According to ωB97M-V//ωB97X-D3(BJ), gaseous ReO2H (name: hydridodioxorhenium) (remark: a ground state's spin is unsure) has a Re 5d character of the orbital vacated on vertical ionization of 57 %, an O 2p character of the orbital vacated on vertical ionization of 33 %, a proportion of the orbital losing an electron on vertical ionization that is not described by the free atoms' occupied shells of 5 % and a hole-orbital RMS radius (vertical ionisation) of 1.4 Å.